{"compound": "Ga3PAsSb", "space_group": "Imm2", "system": "+0.5% isotropic strain within the (001) plane", "method": "PET-OMat-S+D3(BJ) (machine-learned potential)", "E_strain [meV/atom]": 0.361, "mean biaxial stress (tension positive) [GPa]": 0.465}
{"compound": "diantimony trisulfide", "system": "atomically thin sheet, under an in-plane biaxial strain of +1.6%", "method": "revPBE+D3(BJ)", "E_strain [meV/atom]": 3.268, "avg. in-plane σ2D (tension > 0) [N/m]": 0.916}
{"compound": "Pb3SnO4", "space_group": "Pm", "system": "+1% isotropic strain within the (001) plane", "method": "rev-vdW-DF2", "E_strain [meV/atom]": 0.819, "mean biaxial stress (tension positive) [GPa]": 0.904}
{"compound": "rock salt zinc monoxide", "system": "under biaxial strain of +2% in the (111) plane, other dimensions fixed", "method": "DFT-PBE", "E_strain [meV/atom]": 8.914, "mean biaxial stress (tension positive) [GPa]": 7.046}
{"compound": "MoSSe", "system": "atomically thin sheet, +0.8% in-plane uniaxial strain perpendicular to the shortest lattice vector", "method": "DFT-PBE", "E_strain [meV/atom]": 0.614, "σ2D (uniaxial, tensile positive) [N/m]": 0.879}
{"compound": "GeSi5C6", "space_group": "P31m", "system": "under biaxial strain of +1% in the (10-10) plane, other dimensions fixed", "method": "PET-OMat-S (machine-learned potential)", "E_strain [meV/atom]": 3.597, "mean biaxial stress (tension positive) [GPa]": 5.186}
{"compound": "Ni2Cu3", "space_group": "C2/m", "system": "-4.5% isotropic strain within the (001) plane", "method": "PET-OMAD-S (machine-learned potential)", "E_strain [meV/atom]": 38.81, "mean biaxial stress (tension positive) [GPa]": -13.65}
{"compound": "zirconium orthogermanate", "space_group": "Pmn21", "system": "+3% isotropic strain within the (100) plane", "method": "PET-OMAD-S (machine-learned potential)", "E_strain [meV/atom]": 19.97, "mean biaxial stress (tension positive) [GPa]": 9.219}
{"compound": "Bi3AsSe6", "system": "atomically thin sheet, +2.4% uniaxial strain along the shortest lattice vector", "method": "PET-MAD-S 1.6 (machine-learned potential)", "E_strain [meV/atom]": 2.633, "σ2D (uniaxial, tensile positive) [N/m]": 1.224}
{"compound": "In6Se7", "space_group": "P21/m", "system": "ε_[100] = -2%, uniaxial", "method": "DFT-PBE", "E_strain [meV/atom]": 1.659, "uniaxial stress (tension positive) [GPa]": -0.980}
{"compound": "SrCuSb", "space_group": "P63/mmc", "system": "ε_[0001] = -1%, uniaxial", "method": "revPBE", "E_strain [meV/atom]": 0.475, "uniaxial stress (tension positive) [GPa]": -0.568}
{"compound": "LaTaO4", "space_group": "P2/c", "system": "+6.75% shear strain between [001] and [010]", "method": "PET-OMat-S (machine-learned potential)", "E_strain [meV/atom]": 12.66, "stress in shear [GPa]": 4.244}
{"compound": "CsPbBr2Cl", "space_group": "P4/mmm", "system": "-1.6% isotropic strain within the (100) plane", "method": "SevenNet-0+D3(BJ) (machine-learned potential)", "E_strain [meV/atom]": 3.684, "mean biaxial stress (tension positive) [GPa]": -0.957}
{"compound": "In2Ga6Se5S3", "space_group": "P3m1", "system": "-0.75% biaxial strain in the (0001) plane", "method": "PBE+D3(BJ)", "E_strain [meV/atom]": 1.141, "mean biaxial stress (tension positive) [GPa]": -0.834}
{"compound": "TiSnS4", "space_group": "P-3m1", "system": "+0.8% isotropic strain within the (0001) plane", "method": "PBE+D3(BJ)", "E_strain [meV/atom]": 1.025, "mean biaxial stress (tension positive) [GPa]": 1.275}
{"compound": "HfTi3O8", "space_group": "C222", "system": "+1.5% uniaxial strain along [100]", "method": "GFN1-xTB (tight binding)", "E_strain [meV/atom]": 1.206, "uniaxial stress (tension positive) [GPa]": 2.405}